Formula & System & Functional & Remark & O 1s binding energy (referenced to the vacuum level of the adsorbate-free surface, calibrated to one measured line) [eV] & E$_B$(O 1s) − E$_B$(substrate O 1s) [eV] \\
\hline
amorphous SiO2 with 4.1 Si-CH3 per nm² & surface O atom (bonded to 2 Si, and to Hf of the adsorbate; 1.5 Å below the adsorbate-free surface's top heavy atom; one of 2 alike) beside intact adsorbed HfI4, coverage 0.69 per nm² & PBEsol ΔSCF on r²SCAN+rVV10 geometries & its lab check passed, but had no case like this; one small patch, and a learned potential made the glass; at best metastable, as a reacted form is lower & 537.73 & 0.43 \\
hydroxylated monoclinic HfO$_2$ ($\bar{1}$11) facet with 2.3 terminal OH and 2.3 μ-OH groups per nm² & surface O atom (bonded to 2 H and Hf; 0.2 Å above the adsorbate-free surface's top heavy atom) beside intact adsorbed MoOCl4, 0.76 nm⁻² coverage & PBEsol ΔSCF on r²SCAN+rVV10 geometries & its lab check passed, but had no case like this; partly dissociated, with a bond stretched by over 18%; a bond of the surface opens & 539.19 & 3.84 \\
hydroxylated alpha-phase Al$_2$O$_3$ (0001) with 15.3 × 10¹⁴ bridging OH groups per cm² & surface O atom (bonded to H and 2 Al, and to S of the adsorbate; donating 2 H bonds to O; level with the adsorbate-free surface's top heavy atom) beside adsorbed atomic S, 0.73 nm⁻² coverage & HSE06 ΔSCF on r²SCAN+rVV10 geometries & its lab check passed, but had no case like this & 537.27 & 3.11 \\